Formula, Space group, Theory, Result
BeZnSe2, #122, "a calculation of effective masses (r2SCAN on HSE06's structure, without spin-orbit coupling)", "abs(Ec↑ − Ec↓) 0.00 eV; energy of the next band above the CBM at the same k-point, relative to the CBM 0.06 eV; minimum splitting between the top two valence bands near the VBM 0.00 eV; hole effective mass in the lightest direction 0.65 m_e; highest hole effective mass in any crystal direction 0.66 m_e; depth of the highest opposite-spin valence state below the valence band maximum 0.00 eV"
InRbTe2, #140, "the study of doping limits (r2SCAN+rVV10, against HSE06's band edges)", "upper limit of the Fermi level under n-type doping, measured down from the CBM -0.39 eV"
Cu3Mn3Te8, R-3m, r2SCAN+rVV10, maximum local magnetic moment 3.80 Bohr magnetons; magnetization 0.34 T; absolute spin polarisation at the Fermi level 21 %; energetic preference for ferromagnetism over the lowest-lying alternative ordering 32 meV per magnetic atom
Sn4SbTe3, #139, r2SCAN+rVV10, crystallographic density Dx 6.64 g/cc; decomposition energy ΔEd (compound minus competing phases) 22 meV per atom; atomisation energy per atom 3.22 eV/atom; density of states at the Fermi energy 0.41 per eV per atom
Zn17RhW18N36, C2/m, r²SCAN, formation energy per atom -0.4 eV/atom
perovskite InSmO3, -, r²SCAN, V/N 13 A^3/atom
(20-21)-oriented beta-diplatinum silicide surface, -, r²SCAN, γ_surf 1.5 J/m2
LaPd2Pt3, P6/mmm, revTPSS, crystallographic density Dx 14.30 g/cc; density of states at the Fermi energy 0.73 per eV per atom
GaHg2AgS4, #121, r²SCAN, r2SCAN electronic dielectric constant 7.93
(215)-oriented In4ZnHo5 surface, #123, r²SCAN, γ_surf 1.1 J/m2
ferroelectric perovskite cadmium titanate, #33, r²SCAN, electron polaron level depth (E_CBM − ε_pol) 0.52 eV; self-trapping energy of the electron polaron 0.14 eV; Ti-centered electron polaron level depth 0.52 eV
V2IrC, P63/mmc, r²SCAN, formation energy per atom -0.6 eV/atom